Task: estimate the r2SCAN+rVV10 result for monoclinic HfZr₇C₃N₅ [Cm] (remark: doubtful: it includes the strain energy of another functional's geometry).
Answer: mixing energy relative to HfZr₇N₈ and HfZr₇C₈ in the C2/m structure -47.87 meV/atom